Simulation summary

rev-vdW-DF2 run on oxygen atom adsorbed on the (100) surface of copper, 1.7 O/nm², most stable site finished: O vib. freq. (fixed host, min. of 3 modes) = 314 cm^-1, second lowest of the three O normal-mode frequencies in a rigid host = 333 cm^-1, highest of the three O normal-mode frequencies in a rigid host = 337 cm^-1